Simulation summary

Within PBE, skutterudite iron triantimonide (uniaxial [111] strain of -2.4%) is found to have a V/N of 24.0 Å³ per atom.